DFT results

scalar-relativistic r²SCAN run on chromium–iodine neutral-atom pair in isolation, unrestricted formalism, lowest electronic state obtained finished: twice the total spin projection (2S_z) at 0.9 Å = 1, twice the total spin projection (2S_z) at 1 Å = 3, twice the total spin projection (2S_z) at 1.1 Å = 3, twice the total spin projection (2S_z) at 1.2 Å = 3, twice the total spin projection (2S_z) at 1.3 Å = 5, twice the total spin projection (2S_z) at 1.4 Å = 5
DD-r²SCAN run on c-silicon, Te–vacancy pair, N↑ − N↓ equivalent to 1 μB at q = -1 and 0 μB at q = -2 (remark: it has rearranged away from the named sites; such values missed their lab check) finished: structural relaxation energy of the q = -1 state from the atomic positions of the q = -2 state = 0.27 eV, structural relaxation energy of the q = -2 state from the atomic positions of the q = -1 state = 0.31 eV
G₀W₀@r²SCAN + r²SCAN relaxation energies run on tetragonal barium titanium oxide [P4mm, tetragonal], Ru on the Ti site (remark: the perfect host is probably unstable at 0 K; less sure for a partly filled d or f shell; a charge may not be stable; the host's gap is unsure; not converged with the cell's size; not checked against measurements) finished: transition level ε(−/2−) measured from the VBM = 2.39 eV
r²SCAN run on wurtzite AlN with Sb on 8.33% of the cation sites, stress-free, one quasi-random Al44Sb4N48 cell (remark: the same calculation in HSE06 missed its lab check) finished: calculated band gap Eg (counting any defect levels) = 1.45 eV